r2SCAN shifted to the HSE06 gap predicts that rubidium calcium fluoride (Rb<sub>4</sub>Ca<sub>3</sub>F<sub>10</sub>) [I4/mmm] has an optical absorption edge at 1 μm⁻¹ (direct transitions only) of 8.35 eV, a computed absorption edge offset above E<sub>g</sub> of 0.09 eV, an optical absorption edge at 10 μm⁻¹ (direct transitions only) of 9.58 eV, a direct-transition absorption coefficient α(589 nm) of 0.00 per μm and a photovoltaic efficiency limit of a 0.5 μm film from direct optical transitions of 0.0 %. r2SCAN shifted to the HSE06 gap gives CsBH<sub>4</sub> [P4<sub>2</sub>/nmc] an optical absorption edge at 1 μm⁻¹ (direct transitions only) of 6.96 eV, a computed absorption edge offset above E<sub>g</sub> of 0.03 eV, an optical absorption edge at 10 μm⁻¹ (direct transitions only) of 7.18 eV, a direct-transition absorption coefficient α(589 nm) of 0.00 per μm and a photovoltaic efficiency limit of a 0.5 μm film from direct optical transitions of 0.0 %. r2SCAN+U shifted to the HSE06 gap predicts that Li<sub>2</sub>CrP<sub>2</sub>O<sub>7</sub> [P2<sub>1</sub>] has an optical absorption edge at 1 μm⁻¹ (direct transitions only) of 4.61 eV, a computed absorption edge offset above E<sub>g</sub> of 0.21 eV, an optical absorption edge at 10 μm⁻¹ (direct transitions only) of 7.92 eV, a direct-transition absorption coefficient α(589 nm) of 0.00 per μm and a photovoltaic efficiency limit of a 0.5 μm film from direct optical transitions of 0.0 %. r2SCAN shifted to the HSE06 gap gives K2Dy(CO3)(PO4) [P21/m] (remark: 4f levels left out) an optical absorption edge at 1 μm⁻¹ (direct transitions only) of 7.13 eV, a computed absorption edge offset above E<sub>g</sub> of 0.89 eV, an optical absorption edge at 10 μm⁻¹ (direct transitions only) of 8.04 eV, a direct-transition absorption coefficient α(589 nm) of 0.00 per μm and a photovoltaic efficiency limit of a 0.5 μm film from direct optical transitions of 0.0 %. r2SCAN+U shifted to the HSE06 gap predicts that thallium lead nickel fluoride (Tl<sub>3</sub>PbNi<sub>2</sub>F<sub>9</sub>) [P-3m1] has an optical absorption edge at 1 μm⁻¹ (direct transitions only) of 4.88 eV, a computed absorption edge offset above E<sub>g</sub> of 0.06 eV, an optical absorption edge at 10 μm⁻¹ (direct transitions only) of 5.30 eV, a direct-transition absorption coefficient α(589 nm) of 0.00 per μm and a photovoltaic efficiency limit of a 0.5 μm film from direct optical transitions of 0.0 %. r2SCAN shifted to the HSE06 gap predicts that AlSnSbO<sub>6</sub> [P-31c] has an optical absorption edge at 1 μm⁻¹ (direct transitions only) of 3.68 eV, a computed absorption edge offset above E<sub>g</sub> of 0.12 eV, an optical absorption edge at 10 μm⁻¹ (direct transitions only) of 5.77 eV, a direct-transition absorption coefficient α(589 nm) of 0.00 per μm and a photovoltaic efficiency limit of a 0.5 μm film from direct optical transitions of 0.6 %. r2SCAN+rVV10 shifted to the HSE06 gap gives barium calcium selenide (BaCa<sub>2</sub>Se<sub>3</sub>) [P-3m1] an optical absorption edge at 1 μm⁻¹ (direct transitions only) of 3.40 eV, a computed absorption edge offset above E<sub>g</sub> of 0.73 eV, an optical absorption edge at 10 μm⁻¹ (direct transitions only) of 3.56 eV, a direct-transition absorption coefficient α(589 nm) of 0.00 per μm and a photovoltaic efficiency limit of a 0.5 μm film from direct optical transitions of 1.3 %. r2SCAN shifted to the HSE06 gap predicts that FrRbSO<sub>4</sub> [P3m1] has an optical absorption edge at 1 μm⁻¹ (direct transitions only) of 7.97 eV, a computed absorption edge offset above E<sub>g</sub> of 1.61 eV, an optical absorption edge at 10 μm⁻¹ (direct transitions only) of 8.25 eV, a direct-transition absorption coefficient α(589 nm) of 0.00 per μm and a photovoltaic efficiency limit of a 0.5 μm film from direct optical transitions of 0.0 %. r2SCAN+rVV10 shifted to the HSE06 gap predicts that C<sub>22</sub>H<sub>24</sub>N<sub>6</sub>O<sub>12</sub>Zn<sub>2</sub> [P-1] has an optical absorption edge at 1 μm⁻¹ (direct transitions only) of 4.96 eV, a computed absorption edge offset above E<sub>g</sub> of 0.00 eV, an optical absorption edge at 10 μm⁻¹ (direct transitions only) of 5.10 eV, a direct-transition absorption coefficient α(589 nm) of 0.00 per μm and a photovoltaic efficiency limit of a 0.5 μm film from direct optical transitions of 0.0 %. r2SCAN shifted to the HSE06 gap predicts that LaB2O4F [Pbca] has an optical absorption edge at 1 μm⁻¹ (direct transitions only) of 7.71 eV, a computed absorption edge offset above E<sub>g</sub> of 0.06 eV, an optical absorption edge at 10 μm⁻¹ (direct transitions only) of 7.85 eV, a direct-transition absorption coefficient α(589 nm) of 0.00 per μm and a photovoltaic efficiency limit of a 0.5 μm film from direct optical transitions of 0.0 %. r2SCAN+U shifted to the HSE06 gap gives Cs<sub>2</sub>Mn(SO<sub>4</sub>)F<sub>3</sub> [P2<sub>1</sub>/c] an optical absorption edge at 1 μm⁻¹ (direct transitions only) of 3.77 eV, a computed absorption edge offset above E<sub>g</sub> of 0.12 eV, an optical absorption edge at 10 μm⁻¹ (direct transitions only) of 4.51 eV, a direct-transition absorption coefficient α(589 nm) of 0.00 per μm and a photovoltaic efficiency limit of a 0.5 μm film from direct optical transitions of 0.1 %. r2SCAN+rVV10 shifted to the HSE06 gap predicts that C26H26Br2O2P2 [P-1] has an optical absorption edge at 1 μm⁻¹ (direct transitions only) of 4.41 eV, a computed absorption edge offset above E<sub>g</sub> of 0.11 eV, an optical absorption edge at 10 μm⁻¹ (direct transitions only) of 5.23 eV, a direct-transition absorption coefficient α(589 nm) of 0.00 per μm and a photovoltaic efficiency limit of a 0.5 μm film from direct optical transitions of 0.0 %. r2SCAN shifted to the HSE06 gap gives K3Cu(CN)4 [R3c] an optical absorption edge at 1 μm⁻¹ (direct transitions only) of 5.63 eV, a computed absorption edge offset above E<sub>g</sub> of 0.03 eV, an optical absorption edge at 10 μm⁻¹ (direct transitions only) of 5.73 eV, a direct-transition absorption coefficient α(589 nm) of 0.00 per μm and a photovoltaic efficiency limit of a 0.5 μm film from direct optical transitions of 0.0 %. r2SCAN+rVV10 shifted to the HSE06 gap gives Sc<sub>3</sub>SeBr<sub>4</sub>Cl<sub>3</sub> [P3m1] an optical absorption edge at 1 μm⁻¹ (direct transitions only) of 3.69 eV, a computed absorption edge offset above E<sub>g</sub> of 0.02 eV, an optical absorption edge at 10 μm⁻¹ (direct transitions only) of 3.83 eV, a direct-transition absorption coefficient α(589 nm) of 0.00 per μm and a photovoltaic efficiency limit of a 0.5 μm film from direct optical transitions of 0.6 %. r2SCAN shifted to the HSE06 gap gives silver zinc fluoride (AgZnF<sub>3</sub>) [R-3] an optical absorption edge at 1 μm⁻¹ (direct transitions only) of 4.12 eV, a computed absorption edge offset above E<sub>g</sub> of 0.75 eV, an optical absorption edge at 10 μm⁻¹ (direct transitions only) of 6.39 eV, a direct-transition absorption coefficient α(589 nm) of 0.00 per μm and a photovoltaic efficiency limit of a 0.5 μm film from direct optical transitions of 0.2 %. r2SCAN+U shifted to the HSE06 gap predicts that Cs3TlCo2F8 [P-3m1] has an optical absorption edge at 1 μm⁻¹ (direct transitions only) of 5.15 eV, a computed absorption edge offset above E<sub>g</sub> of 0.06 eV, an optical absorption edge at 10 μm⁻¹ (direct transitions only) of 5.79 eV, a direct-transition absorption coefficient α(589 nm) of 0.00 per μm and a photovoltaic efficiency limit of a 0.5 μm film from direct optical transitions of 0.0 %. r2SCAN shifted to the HSE06 gap predicts that zinc tantalum niobium oxide (ZnTaNbO<sub>6</sub>) [P2<sub>1</sub>2<sub>1</sub>2] has an optical absorption edge at 1 μm⁻¹ (direct transitions only) of 5.13 eV, a computed absorption edge offset above E<sub>g</sub> of 0.06 eV, an optical absorption edge at 10 μm⁻¹ (direct transitions only) of 5.27 eV, a direct-transition absorption coefficient α(589 nm) of 0.00 per μm and a photovoltaic efficiency limit of a 0.5 μm film from direct optical transitions of 0.0 %. r2SCAN shifted to the HSE06 gap predicts that lead cadmium fluoride (Pb<sub>4</sub>CdF<sub>10</sub>) [R-3m] has an optical absorption edge at 1 μm⁻¹ (direct transitions only) of 5.44 eV, a computed absorption edge offset above E<sub>g</sub> of 0.30 eV, an optical absorption edge at 10 μm⁻¹ (direct transitions only) of 6.19 eV, a direct-transition absorption coefficient α(589 nm) of 0.00 per μm and a photovoltaic efficiency limit of a 0.5 μm film from direct optical transitions of 0.0 %. r2SCAN shifted to the HSE06 gap predicts that Na3HoSi2O7 [P6_3/m] (remark: 4f levels left out) has an optical absorption edge at 1 μm⁻¹ (direct transitions only) of 6.45 eV, a computed absorption edge offset above E<sub>g</sub> of 0.74 eV, an optical absorption edge at 10 μm⁻¹ (direct transitions only) of 7.05 eV, a direct-transition absorption coefficient α(589 nm) of 0.00 per μm and a photovoltaic efficiency limit of a 0.5 μm film from direct optical transitions of 0.0 %. r2SCAN shifted to the HSE06 gap predicts that LiCeOTe [P4/nmm] has an optical absorption edge at 1 μm⁻¹ (direct transitions only) of 3.11 eV, a computed absorption edge offset above E<sub>g</sub> of 0.30 eV, an optical absorption edge at 10 μm⁻¹ (direct transitions only) of 5.13 eV, a direct-transition absorption coefficient α(589 nm) of 0.00 per μm and a photovoltaic efficiency limit of a 0.5 μm film from direct optical transitions of 2.6 %. r2SCAN shifted to the HSE06 gap + spin-orbit coupling gives C12H12BiBr3N2 [P-1] an optical absorption edge at 1 μm⁻¹ (direct transitions only) of 3.65 eV, a computed absorption edge offset above E<sub>g</sub> of 0.02 eV, an optical absorption edge at 10 μm⁻¹ (direct transitions only) of 3.65 eV, a direct-transition absorption coefficient α(589 nm) of 0.00 per μm and a photovoltaic efficiency limit of a 0.5 μm film from direct optical transitions of 0.7 %. r2SCAN+rVV10 shifted to the HSE06 gap gives BaH<sub>2</sub>S<sub>8</sub> [P-1] an optical absorption edge at 1 μm⁻¹ (direct transitions only) of 3.16 eV, a computed absorption edge offset above E<sub>g</sub> of 0.20 eV, an optical absorption edge at 10 μm⁻¹ (direct transitions only) of 3.61 eV, a direct-transition absorption coefficient α(589 nm) of 0.00 per μm and a photovoltaic efficiency limit of a 0.5 μm film from direct optical transitions of 2.8 %. r2SCAN+U+rVV10 shifted to the HSE06 gap gives manganese tin chloride (Mn<sub>3</sub>SnCl<sub>8</sub>) [R-3m] an optical absorption edge at 1 μm⁻¹ (direct transitions only) of 4.35 eV, a computed absorption edge offset above E<sub>g</sub> of 0.36 eV, an optical absorption edge at 10 μm⁻¹ (direct transitions only) of 4.56 eV, a direct-transition absorption coefficient α(589 nm) of 0.00 per μm and a photovoltaic efficiency limit of a 0.5 μm film from direct optical transitions of 0.0 %. r2SCAN shifted to the HSE06 gap predicts that CaCuGeO4·H2O [P2_1/c] has an optical absorption edge at 1 μm⁻¹ (direct transitions only) of 4.17 eV, a computed absorption edge offset above E<sub>g</sub> of 0.00 eV, an optical absorption edge at 10 μm⁻¹ (direct transitions only) of 4.17 eV, a direct-transition absorption coefficient α(589 nm) of 0.00 per μm and a photovoltaic efficiency limit of a 0.5 μm film from direct optical transitions of 0.0 %.